## AcMo6S8 (R-3)
r2SCAN meta-GGA results
formation energy from the elements: -1.13 eV/atom